Computed values

Ti5VC2 (space group Pm) by GGA-PBEsol -> average DOS within approximately ±0.2 eV of the Fermi level 0.794 states/eV per atom